DFT results

sodium ferrite (P4₁2₁2, #92) / r²SCAN+U / calculated least direct gap slope with log volume 0.18 eV / log moment slope with log volume 0.06 / hydrostatic bulk modulus 64.6 GPa
Y₄Te₃Se₂S₂ (C2/m, #12) / r²SCAN+rVV10 / calculated least direct gap slope with log volume 1.65 eV / hydrostatic bulk modulus 52.9 GPa